{"compound": "Ag1 Bi6 Pt1", "space_group": "R-3, No. 148", "system": "substitutional gold on the silver site, 1-in-4 replacement", "method": "r2SCAN meta-GGA", "remark": "doubtful", "mean density of states in a window of roughly ±0.4 eV centred on EF [states/eV per atom]": 0.447}
{"compound": "Ba1 Bi1 Sb1 Zn1", "space_group": "C2/m, No. 12", "system": "neutral carbon interstitial, 32-site supercell", "method": "r2SCAN meta-GGA", "mean density of states in a window of roughly ±0.4 eV centred on EF [states/eV per atom]": 0.213}
{"compound": "La8Ge3Se5", "space_group": "R-3m", "system": "S substituting for Se (site 1 of 3), 1 in 10", "method": "HISS", "mean density of states in a window of roughly ±0.4 eV centred on EF [states/eV per atom]": 0.224}
{"compound": "Ag6 Ga8 In1", "space_group": "R-3, No. 148", "method": "r2SCAN+rVV10", "remark": "doubtful", "mean density of states in a window of roughly ±0.4 eV centred on EF [states/eV per atom]": 0.263}
{"compound": "Ag3 Pd2 Sn1", "space_group": "C2, No. 5", "method": "GGA-PBEsol", "mean density of states in a window of roughly ±0.4 eV centred on EF [states/eV per atom]": 0.360, "polycrystalline shear modulus in the Voigt-Reuss-Hill approximation [GPa]": 37.24, "E_VRH [GPa]": 102.4, "largest normal-mode wavenumber at the simulation cell's Brillouin-zone center [1/cm]": 195.8, "energy of mixing ΔE_mix (reference states: Pd5Sn and Ag5Sn, both in space group R32) [meV per atom]": -12.37, "polycrystalline Poisson's ratio ν (Hill average)": 0.375}
{"compound": "TaRh7", "space_group": "Fm-3m", "system": "neutral O interstitial, 32-atom cell", "method": "HSE06 hybrid DFT", "mean density of states in a window of roughly ±0.4 eV centred on EF [states/eV per atom]": 0.700}
{"compound": "Ag4 Al3 Ca2 Mg1", "space_group": "P-4m2, No. 115", "system": "substitutional gallium on the magnesium site, 1-in-4 replacement", "method": "GGA-PBEsol", "mean density of states in a window of roughly ±0.4 eV centred on EF [states/eV per atom]": 0.508}
{"compound": "TiNi4P2", "space_group": "P42/mnm", "system": "Te substituting for P, 1 in 8", "method": "HSE12s", "mean density of states in a window of roughly ±0.4 eV centred on EF [states/eV per atom]": 0.513}
{"compound": "TiMo2GaC2", "space_group": "P63/mmc", "system": "Zn substituting for Ga, 1 in 8", "method": "HISS", "mean density of states in a window of roughly ±0.4 eV centred on EF [states/eV per atom]": 0.318}
{"compound": "Ag1 Co1 Mo6", "space_group": "Pm-3, No. 200", "system": "neutral silver-on-cobalt antisite defect, 32-site supercell", "method": "HSE12s", "mean density of states in a window of roughly ±0.4 eV centred on EF [states/eV per atom]": 0.572, "near-EF spin polarization [%]": 1.28}
{"compound": "Ag1 Cu2 Sb1 Te4", "space_group": "I-42m, No. 121", "system": "neutral antimony monovacancy, 40-site supercell", "method": "MS0", "mean density of states in a window of roughly ±0.4 eV centred on EF [states/eV per atom]": 0.467}
{"compound": "Pd1 Te4 Zr1", "space_group": "P-3m1, No. 164", "system": "neutral palladium monovacancy, 24-site supercell", "method": "OFR2", "mean density of states in a window of roughly ±0.4 eV centred on EF [states/eV per atom]": 0.557}